Calculated properties

DFT (PBEsol) run on MoIrSi (space group No. 62) finished: ΘD (elastic) = 419.0 K
DFT (PBEsol) run on PbTiTeO6 (space group No. 188) finished: ΘD (elastic) = 336.5 K
DFT (PBEsol) run on Mg2HgSSe2 (space group No. 36) finished: ΘD (elastic) = 202.0 K
DFT (r2SCAN) run on UOS (space group No. 129) (remark: doubtful) finished: ΘD (elastic) = 349.2 K
DFT (r2SCAN) run on MgIn2SiO6 (space group No. 148) finished: ΘD (elastic) = 612.2 K
DFT (r2SCAN) run on Ga4SbP3 (space group No. 186) finished: ΘD (elastic) = 385.0 K
DFT (PBEsol) run on InAlW2O8 (space group No. 164) finished: ΘD (elastic) = 286.3 K
DFT (PBEsol) run on Ta5Nb3N8 (space group No. 38) finished: ΘD (elastic) = 629.7 K
SevenNet-l3i5 (machine-learned potential) run on NbNi3 (space group P63/mmc) finished: ΘD (elastic) = 308.3 K
DFT (r2SCAN) run on Li6AsSb (space group P-6m2) finished: ΘD (elastic) = 394.2 K
DFT (PBEsol) run on Ba2Ni2Sn (space group C2/c) finished: ΘD (elastic) = 195.9 K
DFT (PBEsol) run on YTiPd6 (space group No. 25) finished: ΘD (elastic) = 312.1 K
EAM (force field) run on Fe3Co6Ni2Pd4 (space group No. 1) finished: ΘD (elastic) = 334.0 K
hybrid DFT (HSE06) run on La2Se2HF (space group P-6m2) finished: ΘD (elastic) = 339.5 K
DFT (PBEsol) run on Mg2LiAlSe4 (space group No. 121) finished: ΘD (elastic) = 248.6 K
DFT (PBEsol) run on InGeBi (space group No. 8) finished: ΘD (elastic) = 159.4 K
DFT (PBEsol) run on CaB2S4 (space group No. 66) finished: ΘD (elastic) = 458.7 K
hybrid DFT (HSE06) run on LiZn2AlSe4 (space group No. 82), lattice fixed to that of LiCd2AlSe4 finished: ΘD (elastic) = 271.0 K
DFT (PBEsol) run on Nb2NiBi (space group P21/m) finished: ΘD (elastic) = 229.9 K
DFT (r2SCAN) run on 4H-Si (space group No. 194) finished: ΘD (elastic) = 659.3 K [experiment: Si (diamond, Fd-3m): Debye temperature 640 K (300 K)]
DFT (r2SCAN) run on W2MoAl7Co (space group No. 8) finished: ΘD (elastic) = 455.3 K
DFT (PBEsol) run on α-Ti (space group P63/mmc) finished: ΘD (elastic) = 400.9 K [experiment: Debye temperature 420 K (hcp, determined near 4 K)]
hybrid DFT (HSE06) run on Zr2Ga3 (space group No. 63) finished: ΘD (elastic) = 403.4 K
DFT (r2SCAN) run on ZrGa3 (space group No. 139) finished: ΘD (elastic) = 429.1 K